First-principles data

According to DFT (r2SCAN), Ag₂Cu₃ (C2/m, no. 12) (keeping the Pd₂Cu₃ lattice) has an electron-phonon coupling constant λ of 0.133 and an electrons' mean free path at 300 K of 42.34 nm. According to r²SCAN+rVV10, LaRhAsO (P4/nmm) has a density of states within about 0.2 eV of the Fermi level of 0.524 states/eV per atom. According to PBE0, BaCu₂GeSe₄ (I222, no. 23) ((001)-plane biaxial strain: -1.5%) has an energy relative to the unstrained cell of 2.463 meV/atom and a mean in-plane stress, positive in tension of -1.006 GPa. At the r²SCAN+rVV10 level, La2AuNi2 (Immm) shows a volume of 20.4 Å³ per atom.